Calculated properties

According to DFT (r2SCAN), the (11-23) surface of W3B (space group R-3c) has a surface energy σ of 3.0 J/m².